Computed values

We ran PBE on IrNi3GeSi3 (space group Pm) and found that its near-Fermi-level density of states (DOS, window half-width ≈ 0.2 eV) is 0.290 states/eV per atom.
When W3Ge2Si4 (space group Fmm2) is calculated with PBEsol (remark: doubtful), the near-Fermi-level density of states (DOS, window half-width ≈ 0.2 eV) is 0.126 states/eV per atom.
When AlCu (space group R-3m) (+0.5% uniaxial strain along [0001]) is calculated with PBE, the near-Fermi-level density of states (DOS, window half-width ≈ 0.2 eV) is 0.329 states/eV per atom, the mean carrier speed at the Fermi energy is 9.409 10⁵ m/s, the ΔE vs. the undeformed cell is 0.192 meV per atom and the uniaxial stress σ (positive in tension) is 1.069 GPa.
We ran PBE on Mg2AuIn (space group Pmm2) (+2% biaxial strain in the (010) plane) and found that its near-Fermi-level density of states (DOS, window half-width ≈ 0.2 eV) is 0.346 states/eV per atom, its mean carrier speed at the Fermi energy is 9.961 10⁵ m/s and its mean in-plane normal stress in the tension-positive convention is 1.413 GPa.